- Cd3Zn3STe5 [Cm, #8]: PBEsol hole eff. mass (directional harmonic avg.) 0.184 m_0
- Cd6S5Se [P3m1, #156]: PW91 hole eff. mass (directional harmonic avg.) 0.398 m_0
- kochkarite (PbBi4Te7) [P-3m1], +2.4% uniaxial strain along [11-20]: PBE+D3(BJ) (remark: doubtful: the gap is so narrow that the bands may be inverted) hole eff. mass (directional harmonic avg.) 0.076 m_0
- InGaSe2, nanosheet: GLLB-SC hole eff. mass (directional harmonic avg.) 3.134 m_0
- KYInTaO6 [P4mm, #99]: LDA (remark: doubtful) hole eff. mass (directional harmonic avg.) 1.642 m_0
- Pb2HfTiO6 [Fm-3m], +2% biaxial strain in the (001) plane: mBJ hole eff. mass (directional harmonic avg.) 0.544 m_0
- ScSbSe2Te [R3m], +2.25% uniaxial strain along [1-100]: r²SCAN+rVV10 hole eff. mass (directional harmonic avg.) 0.281 m_0, ΔE vs. the undeformed cell 2.866 meV atom⁻¹, σ_uniaxial (tensile > 0) 1.510 GPa
- LiI [P63/mmc]: GLLB-SC (remark: doubtful) hole eff. mass (directional harmonic avg.) 0.940 m_0
- Y2MgP2Br2 [R3m, #160]: PBE hole eff. mass (directional harmonic avg.) 1.780 m_0
- SrAl2Se4 [Cccm], on the lattice of SrGa2Se4: vdW-DF-cx (remark: doubtful) hole eff. mass (directional harmonic avg.) 0.688 m_0
- zinc-blende GaP [F-43m], +1.2% biaxial strain in the (001) plane: RPBE+D3 hole eff. mass (directional harmonic avg.) 0.197 m_0, ΔE vs. the undeformed cell 2.317 meV atom⁻¹, average of the two in-plane principal stresses (tension taken as positive) 1.498 GPa [experiment: unstrained GaP (zincblende, F-43m): hole mass = 0.5 m_e (300 K)]
- BiSb5Te9, nanosheet, uniaxial strain of -2% in the sheet plane, transverse to the shortest primitive vector: PBE hole eff. mass (directional harmonic avg.) 0.456 m_0, ΔE vs. the undeformed cell 2.245 meV atom⁻¹, uniaxial membrane stress (negative in compression) -1.101 N/m